Calculated properties

Calculations on the metal atom (of those within 4 Å) whose 1s level changes most at an O vacancy (charge +2) in amorphous Ga₂O₃ with HSE06 ΔSCF on r2SCAN geometries (remark: not checked against measurements; a learned potential made the glass; without the cell's charged background, about 0.2 eV higher per unit of positive charge; some sites aren't minima in HSE06; some sites include a lasting rearrangement of the glass) yield an avg. ΔBE(Ga 2p) (39 Ga sites, vs. mean Ga BE of the defect-free film) of 0.48 eV, a minimum Ga 2p core-level binding-energy shift over 39 Ga sites (relative to the Ga mean in the defect-free film) of -0.87 eV, a Ga 2p binding energy minus its mean over Ga atoms in the defect-free film, highest of 39 sites where the atom in question is Ga of 1.33 eV, an average Ga 2p binding energy shift of the 24 Ga atoms coordinated by 4 O, with respect to the Ga average in the defect-free film of 0.59 eV and an average Ga 2p binding energy shift of the 14 Ga atoms coordinated by 5 O, with respect to the Ga average in the defect-free film of 0.37 eV.